Simulation summary

Crystal	Symmetry	System	Theory	Calculated bandgap [eV]
trigonal CdHgS2	P3m1	-	HSE06	1.1
cubic Al4SbAs3	P-43m	(001) biaxial strain, ε = +1.5%	GW (G0W0@PBE)	1.2
monoclinic GaInZnTe4	C2	(001) biaxial strain, ε = -3%	r2SCAN	1.1
tetragonal ZrHfO4	P-4m2	-	GW (G0W0@PBE)	5.9
orthorhombic BaBr2	-	-	PBEsol+D3(BJ)	4.3
rhombohedral TiSiC2	R3m	uniaxial strain ε = +2% along [0001]	TASK	1.8
orthorhombic CuInO	Cmme	-	AM05	0.0
tetragonal Al5PAs4	I-4	(001) biaxial strain, ε = -4.5%	PBEsol	0.9
trigonal Zn2HgCdS4	P3m1	(0001) biaxial strain, ε = +2%	HSE06@PBE	1.7
KNbO3	P4mm	+2.25% biaxial strain in the (001) plane	MS2	1.8
Ruddlesden-Popper SnBa2O4	I4/mmm	(110) biaxial strain, ε = +3%	BLYP	1.6
FeSi-type SnRh	-	+1% [110] uniaxial strain, lateral dimensions fixed	LDA	0.0
tetragonal Ge2TiZrO6	P4/mmm	-	r2SCAN	1.8
tetragonal FeLiCs4Br8	P4/mmm	-	PBEsol	0.0
TiSSe	-	2D slab, at the lattice parameters of HfSSe	HSE06	0.9
hexagonal ZnKCO3F	P-6m2	-	HSE06@PBE	3.2